Relaxed structures from a DFT study of the ligand transfer F* + SiCl4 → Cl* + SiFCl3, which hands Cl to a top Ga atom (originally bonded to 5 F) on amorphous GaF3

They can include metastable forms and reference structures, such as a clean host or a free molecule. Learned potentials proposed many of the starting structures, and made any amorphous part.

A slab (72 F and 24 Ga atoms), relaxed in r2SCAN+rVV10 with the first 37 atoms held:
96
Lattice="11.8 0 0 0 11.8 0 0 0 25" pbc="T T F"
F 5.499 10.3 6
F 2.721 4.565 6.251
F 8.123 4.655 6.911
F 0.906 1.278 6.956
F 5.497 5.391 7.026
F 10.036 0.454 7.3
F 3.39 7.111 7.346
F 7.75 7.463 7.412
Ga 3.699 5.171 7.524
F 10.577 3.028 7.554
Ga 5.578 10.918 7.602
F 7.37 11.511 7.599
F 5.22 0.968 7.844
Ga 7.06 5.948 7.872
F 0.721 6.88 7.936
F 3.733 10.646 8.024
Ga 11.488 1.407 8.189
F 8.195 2.291 8.338
F 4.308 3.477 8.263
Ga 9.163 3.945 8.331
F 10.085 5.64 8.307
F 1.759 9.291 8.547
Ga 8.721 0.465 8.625
Ga 2.305 7.481 8.839
F 2.752 1.047 8.898
F 10.232 8.165 8.928
F 5.935 9.578 8.884
F 2.911 5.622 9.138
F 5.808 6.727 9.138
F 9.158 10.447 9.086
Ga 2.246 11.035 9.052
F 0.512 11.544 9.05
Ga 4.396 1.905 9.258
F 7.716 4.903 9.253
Ga 11.276 6.661 9.362
F 0.51 2.511 9.515
F 10.194 1.097 9.606
F 3.766 8.146 9.844
F 0.306 5.088 9.874
F 9.933 3.685 10.003
F 4.717 0.182 10.178
F 7.637 0.397 10.168
F 5.965 2.303 10.194
F 1.036 7.485 10.23
Ga 5.649 8.217 10.245
F 7.628 8.214 10.321
Ga 9.282 9.065 10.263
F 3.512 2.807 10.629
F 2.726 10.677 10.814
Ga 11.587 3.591 10.88
F 10.152 6.74 10.931
F 10.906 9.24 11.172
F 8.068 3.041 11.402
F 5.241 9.631 11.397
F 5.99 4.651 11.55
F 1.591 1.151 11.643
Ga 7.019 1.474 11.562
F 1.459 3.817 11.723
F 3.107 5.95 11.771
F 5.511 7.14 11.784
F 8.739 10.063 11.766
Ga 4.336 11.224 11.853
F 11.082 2.165 11.981
F 6.081 0.01 12.295
Ga 2.746 2.599 12.331
F 10.841 4.598 12.26
F 11.199 11.449 12.308
F 8.501 0.831 12.602
F 3.873 1.11 12.61
F 8.458 5.573 12.558
Ga 4.824 5.543 12.668
F 0.32 6.813 12.652
Ga 7.437 4.066 12.868
Ga 10.275 6.277 12.89
Ga 10.284 9.884 12.921
F 6.322 2.482 12.993
Ga 0.348 1.064 13.07
F 3.886 3.86 13.064
F 2.306 8.296 13.096
Ga 2.066 6.449 13.249
F 9.68 8.115 13.15
F 3.559 10.445 13.335
F 1.579 2.312 13.792
F 0.084 9.405 13.814
F 6.229 5.061 13.911
F 8.628 3.074 13.992
F 3.924 6.467 13.981
Ga 1.909 9.82 14.117
F 1.359 11.594 14.052
F 9.526 10.945 14.221
Ga 9.023 1.173 14.319
F 1.596 5.199 14.343
F 10.852 1.401 14.418
F 10.253 5.931 14.591
F 8.069 0.959 15.723
F 2.28 9.373 15.732

A slab (4 Cl, 72 F, 24 Ga and 1 Si atoms), relaxed in r2SCAN+rVV10 with the first 37 atoms held:
101
Lattice="11.8 0 0 0 11.8 0 0 0 25" pbc="T T F"
F 5.499 10.3 6
F 2.721 4.565 6.251
F 8.123 4.655 6.911
F 0.906 1.278 6.956
F 5.497 5.391 7.026
F 10.036 0.454 7.3
F 3.39 7.111 7.346
F 7.75 7.463 7.412
Ga 3.699 5.171 7.524
F 10.577 3.028 7.554
Ga 5.578 10.918 7.602
F 7.37 11.511 7.599
F 5.22 0.968 7.844
Ga 7.06 5.948 7.872
F 0.721 6.88 7.936
F 3.733 10.646 8.024
Ga 11.488 1.407 8.189
F 8.195 2.291 8.338
F 4.308 3.477 8.263
Ga 9.163 3.945 8.331
F 10.085 5.64 8.307
F 1.759 9.291 8.547
Ga 8.721 0.465 8.625
Ga 2.305 7.481 8.839
F 2.752 1.047 8.898
F 10.232 8.165 8.928
F 5.935 9.578 8.884
F 2.911 5.622 9.138
F 5.808 6.727 9.138
F 9.158 10.447 9.086
Ga 2.246 11.035 9.052
F 0.512 11.544 9.05
Ga 4.396 1.905 9.258
F 7.716 4.903 9.253
Ga 11.276 6.661 9.362
F 0.51 2.511 9.515
F 10.194 1.097 9.606
F 3.764 8.145 9.842
F 0.306 5.087 9.876
F 9.933 3.685 10.003
F 4.715 0.188 10.183
F 7.639 0.399 10.171
F 5.966 2.306 10.195
F 1.035 7.485 10.23
Ga 5.647 8.218 10.241
F 7.627 8.218 10.328
Ga 9.283 9.066 10.264
F 3.513 2.805 10.633
F 2.725 10.679 10.811
Ga 11.588 3.591 10.881
F 10.154 6.738 10.931
F 10.906 9.243 11.173
F 8.068 3.04 11.407
F 5.232 9.635 11.382
F 1.595 1.149 11.649
Ga 7.016 1.475 11.564
F 5.991 4.651 11.558
F 1.459 3.816 11.727
F 3.104 5.951 11.786
F 5.501 7.134 11.773
F 8.74 10.069 11.766
Ga 4.335 11.224 11.858
F 11.084 2.163 11.98
F 6.08 0.009 12.295
Ga 2.749 2.598 12.334
F 10.837 4.594 12.262
F 11.199 11.451 12.313
F 8.496 0.83 12.613
F 3.874 1.108 12.622
F 8.457 5.574 12.559
Ga 4.827 5.548 12.676
F 0.325 6.8 12.655
Ga 7.436 4.067 12.87
Ga 10.275 6.276 12.89
Ga 10.278 9.888 12.924
F 6.322 2.482 12.998
Ga 0.35 1.065 13.073
F 3.887 3.86 13.07
F 9.688 8.114 13.145
F 2.303 8.284 13.14
Ga 2.065 6.439 13.268
F 3.53 10.436 13.32
F 1.584 2.314 13.796
F 0.078 9.406 13.816
F 6.233 5.065 13.918
F 8.627 3.077 13.997
F 3.925 6.457 13.997
Ga 1.898 9.824 14.132
F 1.349 11.6 14.071
Cl 6.669 8.937 14.163
F 9.535 10.955 14.231
Ga 9.029 1.179 14.322
F 10.857 1.413 14.42
F 1.592 5.203 14.375
F 10.248 5.934 14.593
F 8.107 0.973 15.751
F 2.244 9.395 15.759
Cl 5.218 11.219 16.036
Si 6.227 9.465 16.083
Cl 5.081 8.025 16.899
Cl 7.942 9.669 17.118

A slab (4 Cl, 72 F, 24 Ga and 1 Si atoms), relaxed in r2SCAN+rVV10 with the first 37 atoms held:
101
Lattice="11.8 0 0 0 11.8 0 0 0 25" pbc="T T F"
F 5.499 10.3 6
F 2.721 4.565 6.251
F 8.123 4.655 6.911
F 0.906 1.278 6.956
F 5.497 5.391 7.026
F 10.036 0.454 7.3
F 3.39 7.111 7.346
F 7.75 7.463 7.412
Ga 3.699 5.171 7.524
F 10.577 3.028 7.554
Ga 5.578 10.918 7.602
F 7.37 11.511 7.599
F 5.22 0.968 7.844
Ga 7.06 5.948 7.872
F 0.721 6.88 7.936
F 3.733 10.646 8.024
Ga 11.488 1.407 8.189
F 8.195 2.291 8.338
F 4.308 3.477 8.263
Ga 9.163 3.945 8.331
F 10.085 5.64 8.307
F 1.759 9.291 8.547
Ga 8.721 0.465 8.625
Ga 2.305 7.481 8.839
F 2.752 1.047 8.898
F 10.232 8.165 8.928
F 5.935 9.578 8.884
F 2.911 5.622 9.138
F 5.808 6.727 9.138
F 9.158 10.447 9.086
Ga 2.246 11.035 9.052
F 0.512 11.544 9.05
Ga 4.396 1.905 9.258
F 7.716 4.903 9.253
Ga 11.276 6.661 9.362
F 0.51 2.511 9.515
F 10.194 1.097 9.606
F 3.766 8.146 9.844
F 0.305 5.089 9.882
F 9.934 3.684 10.002
F 4.714 0.185 10.18
F 7.65 0.394 10.177
F 5.974 2.301 10.18
F 1.034 7.486 10.23
Ga 5.648 8.219 10.244
F 7.627 8.216 10.323
Ga 9.281 9.066 10.265
F 3.519 2.796 10.641
F 2.726 10.675 10.807
Ga 11.587 3.588 10.884
F 10.146 6.737 10.929
F 10.899 9.239 11.182
F 8.075 3.034 11.406
F 5.239 9.63 11.399
F 5.984 4.656 11.543
Ga 7.019 1.472 11.558
F 1.597 1.139 11.654
F 1.458 3.806 11.731
F 3.096 5.948 11.77
F 5.506 7.14 11.783
F 8.732 10.069 11.768
Ga 4.332 11.224 11.854
F 11.087 2.157 11.98
F 6.081 0.005 12.278
Ga 2.75 2.591 12.343
F 10.829 4.59 12.262
F 11.186 11.447 12.321
F 8.445 5.571 12.547
F 8.475 0.832 12.648
F 3.876 1.102 12.631
Ga 4.814 5.548 12.661
F 0.305 6.799 12.653
Ga 7.424 4.066 12.859
Ga 10.261 6.274 12.885
Ga 10.265 9.886 12.932
F 6.301 2.488 12.965
Ga 0.351 1.057 13.076
F 3.88 3.867 13.064
F 9.662 8.114 13.149
F 2.278 8.289 13.074
Ga 2.056 6.447 13.251
F 3.511 10.427 13.3
F 1.588 2.299 13.803
F 0.059 9.398 13.828
F 6.218 5.062 13.906
F 8.596 3.077 14.005
F 3.917 6.473 13.976
Ga 1.89 9.804 14.117
F 1.34 11.579 14.071
F 9.507 10.95 14.237
Ga 9.03 1.187 14.349
F 10.861 1.409 14.418
F 1.592 5.207 14.357
F 10.223 5.922 14.586
Cl 5.633 11.12 15.468
F 2.263 9.284 15.711
F 8.243 1.039 15.865
Cl 5.16 2.583 15.874
Si 4.933 0.76 16.72
Cl 2.957 0.438 17.017
Cl 5.923 0.671 18.469

A slab (4 Cl, 72 F, 24 Ga and 1 Si atoms), relaxed in r2SCAN+rVV10 with the first 37 atoms held:
101
Lattice="11.8 0 0 0 11.8 0 0 0 25" pbc="T T F"
F 5.499 10.3 6
F 2.721 4.565 6.251
F 8.123 4.655 6.911
F 0.906 1.278 6.956
F 5.497 5.391 7.026
F 10.036 0.454 7.3
F 3.39 7.111 7.346
F 7.75 7.463 7.412
Ga 3.699 5.171 7.524
F 10.577 3.028 7.554
Ga 5.578 10.918 7.602
F 7.37 11.511 7.599
F 5.22 0.968 7.844
Ga 7.06 5.948 7.872
F 0.721 6.88 7.936
F 3.733 10.646 8.024
Ga 11.488 1.407 8.189
F 8.195 2.291 8.338
F 4.308 3.477 8.263
Ga 9.163 3.945 8.331
F 10.085 5.64 8.307
F 1.759 9.291 8.547
Ga 8.721 0.465 8.625
Ga 2.305 7.481 8.839
F 2.752 1.047 8.898
F 10.232 8.165 8.928
F 5.935 9.578 8.884
F 2.911 5.622 9.138
F 5.808 6.727 9.138
F 9.158 10.447 9.086
Ga 2.246 11.035 9.052
F 0.512 11.544 9.05
Ga 4.396 1.905 9.258
F 7.716 4.903 9.253
Ga 11.276 6.661 9.362
F 0.51 2.511 9.515
F 10.194 1.097 9.606
F 3.765 8.148 9.841
F 0.305 5.087 9.876
F 9.932 3.684 10.003
F 4.715 0.185 10.179
F 7.639 0.398 10.169
F 5.965 2.305 10.195
F 1.035 7.485 10.23
Ga 5.647 8.219 10.239
F 7.628 8.221 10.328
Ga 9.285 9.067 10.266
F 3.511 2.807 10.63
F 2.725 10.679 10.814
Ga 11.587 3.59 10.881
F 10.152 6.736 10.931
F 10.91 9.239 11.176
F 8.07 3.04 11.407
F 5.233 9.633 11.387
Ga 7.018 1.475 11.563
F 5.992 4.651 11.556
F 1.595 1.148 11.652
F 1.458 3.817 11.726
F 3.102 5.953 11.779
F 5.496 7.133 11.768
F 8.747 10.07 11.768
Ga 4.335 11.226 11.855
F 11.084 2.162 11.982
F 6.081 0.009 12.291
Ga 2.748 2.6 12.333
F 10.839 4.594 12.264
F 11.206 11.445 12.317
F 8.498 0.831 12.607
F 3.877 1.114 12.614
F 8.459 5.571 12.567
Ga 4.825 5.548 12.671
F 0.322 6.808 12.654
Ga 7.436 4.065 12.871
Ga 10.276 6.274 12.891
Ga 10.284 9.883 12.929
F 6.321 2.481 12.996
Ga 0.35 1.065 13.077
F 3.885 3.863 13.067
F 9.692 8.111 13.147
F 2.304 8.295 13.117
Ga 2.066 6.447 13.259
F 3.548 10.453 13.334
F 1.584 2.313 13.797
F 0.083 9.407 13.834
F 6.23 5.061 13.916
F 8.622 3.072 14.002
F 3.924 6.467 13.986
Cl 6.622 8.965 14.137
Ga 1.911 9.824 14.131
F 1.354 11.598 14.073
F 9.533 10.956 14.226
Ga 9.024 1.171 14.322
F 10.852 1.41 14.421
F 1.591 5.212 14.367
F 10.247 5.934 14.596
F 8.087 0.953 15.739
F 2.304 9.388 15.745
Si 6.886 8.724 16.147
Cl 8.861 8.552 16.52
Cl 5.926 7.049 16.727
Cl 6.113 10.329 17.088

A slab (1 Cl, 71 F and 24 Ga atoms), relaxed in r2SCAN+rVV10 with the first 37 atoms held:
96
Lattice="11.8 0 0 0 11.8 0 0 0 25" pbc="T T F"
F 5.499 10.3 6
F 2.721 4.565 6.251
F 8.123 4.655 6.911
F 0.906 1.278 6.956
F 5.497 5.391 7.026
F 10.036 0.454 7.3
F 3.39 7.111 7.346
F 7.75 7.463 7.412
Ga 3.699 5.171 7.524
F 10.577 3.028 7.554
Ga 5.578 10.918 7.602
F 7.37 11.511 7.599
F 5.22 0.968 7.844
Ga 7.06 5.948 7.872
F 0.721 6.88 7.936
F 3.733 10.646 8.024
Ga 11.488 1.407 8.189
F 8.195 2.291 8.338
F 4.308 3.477 8.263
Ga 9.163 3.945 8.331
F 10.085 5.64 8.307
F 1.759 9.291 8.547
Ga 8.721 0.465 8.625
Ga 2.305 7.481 8.839
F 2.752 1.047 8.898
F 10.232 8.165 8.928
F 5.935 9.578 8.884
F 2.911 5.622 9.138
F 5.808 6.727 9.138
F 9.158 10.447 9.086
Ga 2.246 11.035 9.052
F 0.512 11.544 9.05
Ga 4.396 1.905 9.258
F 7.716 4.903 9.253
Ga 11.276 6.661 9.362
F 0.51 2.511 9.515
F 10.194 1.097 9.606
F 3.766 8.147 9.845
F 0.307 5.088 9.872
F 9.932 3.687 10.002
F 4.716 0.179 10.177
F 7.646 0.397 10.177
F 5.964 2.296 10.199
F 1.037 7.485 10.23
Ga 5.648 8.217 10.245
F 7.626 8.212 10.321
Ga 9.28 9.064 10.262
F 3.509 2.803 10.63
F 2.725 10.676 10.814
Ga 11.587 3.593 10.878
F 10.155 6.738 10.929
F 10.906 9.238 11.169
F 8.068 3.037 11.397
F 5.24 9.63 11.4
F 5.986 4.649 11.544
F 1.585 1.15 11.645
Ga 7.024 1.471 11.57
F 1.458 3.819 11.723
F 3.102 5.953 11.778
F 5.505 7.138 11.784
F 8.737 10.062 11.763
Ga 4.334 11.224 11.851
F 11.075 2.167 11.974
F 6.078 0.009 12.299
Ga 2.738 2.594 12.33
F 10.84 4.599 12.26
F 11.195 11.446 12.3
F 8.456 5.582 12.545
F 8.498 0.837 12.633
F 3.869 1.108 12.612
Ga 4.821 5.539 12.665
F 0.324 6.81 12.655
Ga 7.439 4.073 12.856
Ga 10.274 6.277 12.887
Ga 10.284 9.882 12.917
F 6.325 2.486 12.995
Ga 0.33 1.065 13.069
F 3.881 3.855 13.062
F 9.681 8.111 13.146
F 2.315 8.288 13.136
Ga 2.064 6.442 13.261
F 3.551 10.448 13.334
F 1.567 2.312 13.791
F 0.09 9.4 13.806
F 6.23 5.063 13.904
F 8.636 3.101 13.981
F 3.924 6.451 13.988
Ga 1.904 9.829 14.125
F 1.345 11.601 14.053
F 9.531 10.92 14.225
Ga 8.989 1.185 14.364
F 10.828 1.396 14.41
F 1.588 5.201 14.362
F 10.245 5.928 14.589
F 2.275 9.429 15.754
Cl 7.843 0.93 16.084

A slab (4 Cl, 72 F, 24 Ga and 1 Si atoms), relaxed in r2SCAN+rVV10 with the first 37 atoms held:
101
Lattice="11.8 0 0 0 11.8 0 0 0 25" pbc="T T F"
F 5.499 10.3 6
F 2.721 4.565 6.251
F 8.123 4.655 6.911
F 0.906 1.278 6.956
F 5.497 5.391 7.026
F 10.036 0.454 7.3
F 3.39 7.111 7.346
F 7.75 7.463 7.412
Ga 3.699 5.171 7.524
F 10.577 3.028 7.554
Ga 5.578 10.918 7.602
F 7.37 11.511 7.599
F 5.22 0.968 7.844
Ga 7.06 5.948 7.872
F 0.721 6.88 7.936
F 3.733 10.646 8.024
Ga 11.488 1.407 8.189
F 8.195 2.291 8.338
F 4.308 3.477 8.263
Ga 9.163 3.945 8.331
F 10.085 5.64 8.307
F 1.759 9.291 8.547
Ga 8.721 0.465 8.625
Ga 2.305 7.481 8.839
F 2.752 1.047 8.898
F 10.232 8.165 8.928
F 5.935 9.578 8.884
F 2.911 5.622 9.138
F 5.808 6.727 9.138
F 9.158 10.447 9.086
Ga 2.246 11.035 9.052
F 0.512 11.544 9.05
Ga 4.396 1.905 9.258
F 7.716 4.903 9.253
Ga 11.276 6.661 9.362
F 0.51 2.511 9.515
F 10.194 1.097 9.606
F 3.765 8.15 9.841
F 0.307 5.088 9.876
F 9.933 3.689 10.004
F 4.717 0.175 10.175
F 7.65 0.393 10.181
F 5.963 2.29 10.202
F 1.037 7.484 10.231
Ga 5.647 8.218 10.244
F 7.626 8.216 10.325
Ga 9.279 9.065 10.263
F 3.509 2.807 10.628
F 2.725 10.675 10.81
Ga 11.587 3.592 10.881
F 10.154 6.737 10.927
F 10.906 9.244 11.165
F 8.068 3.025 11.393
F 5.234 9.623 11.407
F 5.984 4.646 11.545
Ga 7.023 1.462 11.573
F 1.596 1.144 11.653
F 1.456 3.815 11.731
F 3.095 5.947 11.785
F 5.489 7.129 11.768
F 8.737 10.069 11.765
Ga 4.334 11.221 11.849
F 11.084 2.162 11.973
Ga 2.747 2.595 12.331
F 10.839 4.595 12.266
F 11.21 11.445 12.302
F 6.08 11.798 12.298
F 8.449 5.572 12.521
F 3.884 1.113 12.608
F 8.486 0.835 12.658
Ga 4.826 5.544 12.67
F 0.313 6.802 12.665
Ga 7.434 4.068 12.846
Ga 10.259 6.275 12.882
Ga 10.283 9.89 12.915
F 6.324 2.478 12.995
Ga 0.342 1.065 13.074
F 3.879 3.861 13.069
F 9.689 8.116 13.13
F 2.304 8.294 13.113
Ga 2.062 6.45 13.261
F 3.512 10.464 13.318
F 1.582 2.311 13.795
F 0.078 9.396 13.816
F 6.219 5.028 13.912
F 8.638 3.109 13.974
F 3.933 6.473 13.985
F 7.022 7.704 14.126
Ga 1.891 9.823 14.123
F 1.329 11.597 14.087
F 9.544 10.943 14.224
Ga 9.007 1.204 14.374
F 10.846 1.417 14.409
F 1.594 5.236 14.394
F 10.192 5.933 14.587
Cl 5.791 9.968 15.44
Si 6.865 8.264 15.595
F 2.264 9.375 15.74
Cl 7.969 1.004 16.169
Cl 8.693 8.629 16.343
Cl 5.889 6.912 16.712

A slab (4 Cl, 72 F, 24 Ga and 1 Si atoms), relaxed in r2SCAN+rVV10 with the first 37 atoms held:
101
Lattice="11.8 0 0 0 11.8 0 0 0 25" pbc="T T F"
F 5.499 10.3 6
F 2.721 4.565 6.251
F 8.123 4.655 6.911
F 0.906 1.278 6.956
F 5.497 5.391 7.026
F 10.036 0.454 7.3
F 3.39 7.111 7.346
F 7.75 7.463 7.412
Ga 3.699 5.171 7.524
F 10.577 3.028 7.554
Ga 5.578 10.918 7.602
F 7.37 11.511 7.599
F 5.22 0.968 7.844
Ga 7.06 5.948 7.872
F 0.721 6.88 7.936
F 3.733 10.646 8.024
Ga 11.488 1.407 8.189
F 8.195 2.291 8.338
F 4.308 3.477 8.263
Ga 9.163 3.945 8.331
F 10.085 5.64 8.307
F 1.759 9.291 8.547
Ga 8.721 0.465 8.625
Ga 2.305 7.481 8.839
F 2.752 1.047 8.898
F 10.232 8.165 8.928
F 5.935 9.578 8.884
F 2.911 5.622 9.138
F 5.808 6.727 9.138
F 9.158 10.447 9.086
Ga 2.246 11.035 9.052
F 0.512 11.544 9.05
Ga 4.396 1.905 9.258
F 7.716 4.903 9.253
Ga 11.276 6.661 9.362
F 0.51 2.511 9.515
F 10.194 1.097 9.606
F 3.765 8.147 9.845
F 0.307 5.088 9.873
F 9.933 3.687 10.002
F 4.717 0.179 10.177
F 7.645 0.396 10.176
F 5.965 2.296 10.198
F 1.036 7.484 10.231
Ga 5.647 8.216 10.244
F 7.626 8.208 10.317
Ga 9.276 9.063 10.26
F 3.511 2.805 10.631
F 2.726 10.679 10.818
Ga 11.587 3.592 10.879
F 10.152 6.741 10.929
F 10.899 9.241 11.168
F 8.067 3.039 11.394
F 5.249 9.631 11.395
F 5.981 4.647 11.544
F 1.579 1.16 11.636
Ga 7.026 1.472 11.568
F 1.456 3.823 11.728
F 3.1 5.942 11.775
F 5.504 7.136 11.781
F 8.728 10.054 11.766
Ga 4.339 11.223 11.852
F 11.073 2.171 11.978
F 6.081 0.012 12.299
Ga 2.736 2.594 12.33
F 10.838 4.601 12.257
F 11.177 11.456 12.301
F 8.449 5.584 12.537
F 8.502 0.836 12.628
F 3.863 1.104 12.611
Ga 4.817 5.539 12.664
F 0.314 6.812 12.664
Ga 7.437 4.073 12.854
Ga 10.268 6.276 12.884
Ga 10.277 9.883 12.917
F 6.326 2.487 12.994
F 2.32 8.3 13.049
Ga 0.33 1.062 13.066
F 3.876 3.855 13.069
F 9.68 8.108 13.154
Ga 2.067 6.462 13.253
F 3.587 10.434 13.342
F 1.562 2.312 13.791
F 0.105 9.402 13.75
F 6.227 5.064 13.903
F 8.639 3.103 13.975
F 3.927 6.474 13.977
F 1.392 11.593 13.997
Ga 1.914 9.819 14.083
F 9.521 10.911 14.231
Ga 8.992 1.184 14.359
F 10.829 1.392 14.41
F 1.592 5.248 14.385
F 10.219 5.903 14.584
F 2.284 9.301 15.683
Cl 7.81 0.942 16.056
F 11.753 10.894 16.339
Cl 10.908 8.111 16.553
Si 11.368 9.845 17.463
Cl 9.767 10.585 18.438
Cl 1.119 9.644 18.723
